Computed values

| Compound | Case | Method | Direction-averaged hole mass mh (harmonic mean) [m_e] |
|---|---|---|---|
| B2PN | freestanding sheet | GGA-PBE | 0.310 |